Simulation summary

According to DFT-PBEsol, Ga5Al2NAs6 in R3m (remark: without LO-TO splitting) has a highest Γ-point phonon frequency of 568 cm⁻¹.
According to DFT-PBEsol, Ca2ZnCd3Ga2Al2 in C2 (+0.75% shear strain between [001] and [010]) has a mean density of states in a window of roughly ±0.2 eV centred on E$_F$ of 0.330 states/eV per atom, an E$_{strained}$ − E$_{unstrained}$ of 0.106 meV atom⁻¹ and a shear stress component of 0.230 GPa.
At the DFT-PBEsol level, RhKSe$_2$ in P$\bar{3}$m1, #164 (with the lattice vectors of KRhS$_2$) shows a calculated band gap of 0.9 eV.
At the DFT-PBEsol level, PtPdH$_6$ in R$\bar{3}$, #148 (-0.8% isotropic strain within the (10$\bar{1}$0) plane) shows a min. optical phonon freq. at Γ (imag. as negative) of 102.6 cm⁻¹.
At the GAM level, In$_2$SeS in R3m, #160 (remark: doubtful: it relaxed to a cell whose proportions differ from the given one's by over 8%) shows a hole conductivity effective mass (directional harmonic mean) of 0.281 m₀.
At the DFT-r2SCAN level, Ba2Sr3Pd in C2/m shows a calculated band gap of 0.0 eV.
At the optB86b-vdW+U level, AuLaGe in P$\bar{6}$m2, #187 shows a mean density of states in a window of roughly ±0.2 eV centred on E$_F$ of 0.726 states/eV per atom and an average v$_F$ of 3.162 10⁵ m/s.
According to DFT (LDA), Al$_4$CuTi in Amm2, #38 has a mean density of states in a window of roughly ±0.2 eV centred on E$_F$ of 0.332 states/eV per atom.
According to DFT-PBEsol, Cd2SeS in Cmmm has a max. Γ phonon freq. (computed cell) of 294.0 cm⁻¹ and a CdS–CdSe mixing energy (P42/mnm endmembers as reference) of 2.676 meV atom⁻¹.
At the B3LYP+SOC level, Ag4TiS4 in I-42m shows a volume per atom of 24 Å³/atom.
At the r²SCAN+D3(BJ) level, BiCdSbF$_8$ in Cm, #8 shows a volume per atom of 15 Å³/atom.
According to SevenNet-0 (machine-learned potential), ScZn2BiO6 in R3 has a shear modulus (VRH average) of 48.55 GPa, a Young's modulus E in the Hill approximation of 131.2 GPa, a C$_{11}$ of 235.7 GPa, a C$_{12}$ of 130.9 GPa, a C$_{13}$ of 103.0 GPa and a C$_{33}$ of 194.8 GPa.
At the DFT-r2SCAN level, GaIn$_3$ScN$_5$ in R3m, #160 shows a calculated minimum direct band gap of 0.773 eV.
According to DFT-PBEsol, Cu$_4$PdZr in F$\bar{4}$3m, #216 has a volume per atom of 13 Å³/atom.
In the lab, AlN (P63mc) shows a band gap of 6.02 eV. According to DFT-HSE06, aluminum nitride in Fm$\bar{3}$m, #225 has a calculated band gap of 6.0 eV.
According to r²SCAN+rVV10, V$_5$TaSe$_4$ in Cmmm, #65 has a volume per atom of 17 Å³/atom.
According to PET-OMat-S (machine-learned potential), Ti4InSiC2 in P-6m2 has a shear modulus (VRH average) of 98.04 GPa, a Young's modulus E in the Hill approximation of 238.5 GPa, a C$_{11}$ of 272.7 GPa, a C$_{12}$ of 81.94 GPa, a C$_{13}$ of 67.52 GPa and a C$_{33}$ of 282.6 GPa.
According to DFT-r2SCAN, strontium peroxide in Cmcm, #63 has a min. optical phonon freq. at Γ (imag. as negative) of 94.40 cm⁻¹, a ⟨ε$_∞$⟩ of 2.664 and a n$_∞$ (orientational average) of 1.632.
At the rVV10 level, CrCu$_2$S$_4$ in I$\bar{4}$2m, #121 shows a shear modulus (VRH average) of 19.51 GPa, a Young's modulus E in the Hill approximation of 49.22 GPa, a C$_{11}$ of 109.3 GPa, a C$_{12}$ of 19.87 GPa and a C$_{13}$ of 15.22 GPa.
According to DFT-r2SCAN, TiAgGa in Amm2 has a ΔE$_f$ of -0.2 eV per atom.
At the MACE-MPA-0 (machine-learned potential) level, InZn$_2$Zr$_3$ in P4/mmm, #123 shows a C$_{44}$ of 70.61 GPa, a ν$_{VRH}$ of 0.315, a polycrystalline longitudinal sound velocity of 4.492 km s⁻¹, a polycrystalline shear wave velocity of 2.334 km s⁻¹ and a Θ$_D$ (elastic) of 287.4 K.
At the PET-OMAD-S (machine-learned potential) level, RhPt$_3$Ca$_2$ in R$\bar{3}$m, #166 shows a min. optical phonon freq. at Γ (imag. as negative) of 68.67 cm⁻¹.
When SiC (4H, P63mc) is measured, the thermal conductivity is 345 W/(m K) (single crystal, along c, 300 K, semi-insulating). When SiC (6H, P63mc) is measured, the thermal conductivity is 4.9 W/(cm K) (298 K) and the thermal conductivity is 4.9 W/(cm K) (in the basal plane, 298 K). According to DFT-PBEsol, 8H-silicon carbide has a min. optical phonon freq. at Γ (imag. as negative) of 109.7 cm⁻¹, a lattice thermal conductivity (κ$_{xx}$ + κ$_{yy}$ + κ$_{zz}$)/3 at 300 K of 350.3 W m⁻¹ K⁻¹, an in-plane (⊥ c) lattice thermal conductivity at 300 K of 393.7 W m⁻¹ K⁻¹, a lattice thermal conductivity parallel to c (300 K) of 263.5 W m⁻¹ K⁻¹ and an average lattice thermal conductivity of the isotopically pure crystal at 300 K of 395.9 W m⁻¹ K⁻¹.
At the PET-MAD-S 1.6 (machine-learned potential) level, hexagonal Mo4ZnGaC2 in P-6m2 shows a shear modulus (VRH average) of 84.19 GPa, a Young's modulus E in the Hill approximation of 216.2 GPa, a C$_{11}$ of 266.2 GPa, a C$_{12}$ of 102.8 GPa, a C$_{13}$ of 130.8 GPa and a C$_{33}$ of 240.9 GPa.